With r²SCAN, we obtain for Mg2IrH3 (Cmmm) a ρ of 6.07 g/cm³, an atomization energy per atom of 3.32 eV per atom and a D(E_F) of 0.139 per eV per atom.
With r2SCAN+rVV10, we obtain for Li2SrSnS4 (I-42m) a ρ of 3.28 g/cm³ and an atomization energy per atom of 4.06 eV per atom. In the lab, it shows a density of 3.296 g/cm³ (tetragonal, calculated from X-ray cell).
With r²SCAN, we obtain for Y4P3 (Pm-3m) a calculated bandgap of 0.00 eV.
Calculations on Ca(SCN)2 (Pm) with r²SCAN yield a formation energy ΔE_cp relative to the most competing phases of 224 meV/atom.
Calculations on Sn12As2P7 (P-3m1) with r²SCAN yield a mean atomic volume of 23.7 Å3/atom.
Calculations on V3GeN (Cmcm) with r²SCAN yield a formation energy per atom of -0.80 eV per atom.
Calculations on Ba3NbN3 (P63/m) with r2SCAN+rVV10 yield a formation energy per atom of -0.98 eV per atom.
With r²SCAN, we obtain for Cu5ZnAl3 (P-62m) a magnetic moment per atom of 0.00 μB/atom.